Simulation summary

At the DFT (r2SCAN) level, intermetallic Sr₂MgIr₂Ga in Ibam shows a unscreened plasma energy of free electrons of 2.82 eV, a least unscreened plasma energy over polarisations of 1.63 eV, a lowest plasmon of 5.98 eV, a sunlight absorbed by an opaque piece of 43 %, a daylight through a 10 nm film of 25 % and a width of hyperbolic range of 0.00 eV.
According to DFT (r2SCAN), CuSc2B4O10 in P21/c has a hole mass (along b) of 48 m_e.
According to r2SCAN+rVV10, C16H17NO6 in P-1 has an energy above hull of 303 meV/atom, a cohesive energy of 4.85 eV/atom and a density of 1.45 g/cm³.
At the r2SCAN+rVV10 level, Rb6Au2OF in R-3m shows an electrons per atom (filled shells, Rb 4p) of 5.9, a band centre from the Fermi level (filled shells, Rb 4p) of -12.78 eV, an electrons per atom (filled shells, Au 5d) of 9.9, a band centre from the Fermi level (filled shells, Au 5d) of -4.22 eV, an electrons per atom (filled shells, O 2p) of 5.3 and a band centre from the Fermi level (filled shells, O 2p) of -1.77 eV.